DFT results

According to LAK, GaAl2N2As in P3m1 has a reflectance at 589 nm of 14.21 %, a refractive index at 589 nm of 2.202, an extinction coefficient at 589 nm of 0.115, a refractive index at 193 nm of 2.455 and an extinction coefficient at 193 nm of 2.066.
According to rVV10, C₁₆H₁₂O₂ in P2₁, No. 4 (remark: doubtful) has a mean electron effective mass of 4.58 electron masses.
At the PBEsol level, In4B2As5Sb in P3m1 shows a formation energy of 0.23 eV per atom.
According to LDA, cesium silver bismuth bromide (Cs₂AgBiBr₆) in Fm3̄m, No. 225 (under an applied pressure of 1.5 GPa) has a mean electron effective mass of 0.27 electron masses.